compound  system  theory  remark  ¹¹⁵In Fermi contact hyperfine coupling [MHz]  smallest-magnitude principal value of the ¹¹⁵In hyperfine tensor [MHz]  ¹¹⁵In A-tensor principal value (middle by absolute value) [MHz]  ¹¹⁵In A-tensor principal value (largest by absolute value) [MHz]
low-density amorphous InGaZnO₄ (5.24 g/cm³)  In atom (neighbours O at 2.14, 2.18, 2.22, 2.23, 2.27 and 2.51 Å; nearest metal Ga at 2.97 Å; 5.29 Å from the defect) at an O vacancy (charge +1; the missing O was bonded to 1 Ga and 2 Zn; nearest metals Ga at 1.8 Å, Zn at 2.0 Å, Zn at 2.2 Å, Zn at 3.0 Å and Ga at 3.6 Å)  r²SCAN  not checked against measurements; a learned potential made the glass; this method's Ga and In couplings were 30 to 70% too small in two measured radicals; the isotropic part lacks core polarization; this form is never the stable one in HSE06  61.5  60.9  61.1  62.6